DFT results

[PET-OMAD-S (machine-learned potential)] YSc2AlN4 (No. 10): lowest zone-center optical phonon frequency (negative if imaginary) = -107.0 cm^-1